Calculated properties

surface obtained by adding 4.6 F atoms per nm² to bare Cu(111), recoil ejection of CuF from the surface, kick along the outward normal to the group CuF as a whole with ligands that it shared with its neighbours, which has 9 Cu-Cu and 2 F-Cu bonds to the surface and whose Cu lies 1.45 Å below the highest atom, 0.66 nm² cell at 0 K | r2SCAN molecular dynamics (remark: not checked against measurements) | outward kinetic energy left to the CuF once it has escaped (estimated after a recoil of 7.591 eV): 2.61 eV